{"formula": "hexagonal V2N", "xc": "r2SCAN", "incompressibility [GPa]": 287}
{"formula": "VCr4Sb5", "sg": "P6_3/mmc", "xc": "r2SCAN", "incompressibility [GPa]": 79}
{"formula": "Mg7NiMn6O14", "sg": "R-3", "xc": "r2SCAN+U", "incompressibility [GPa]": 165}
{"formula": "Na2TeI6", "sg": "Fddd", "xc": "r2SCAN+rVV10", "incompressibility [GPa]": 10}
{"formula": "MoP2S2", "sg": "P6_3/mmc", "xc": "r2SCAN+rVV10", "incompressibility [GPa]": 47}
{"formula": "Mg4MnBi2Te2", "sg": "P3m1", "xc": "r2SCAN+rVV10", "incompressibility [GPa]": 29}
{"formula": "Cu5Ti6Ta6O29(OH)", "sg": "P1", "xc": "r2SCAN", "incompressibility [GPa]": 63}
{"formula": "La4BiO4I", "sg": "Cmmm", "xc": "r2SCAN", "incompressibility [GPa]": 65}